With HSE06 hybrid DFT, we obtain for Pt3HgCd2 in Cmmm a K_HSE06 of 156 GPa, a HSE06 shear modulus G of 52 GPa and a Young's modulus calculated with HSE06 of 140 GPa.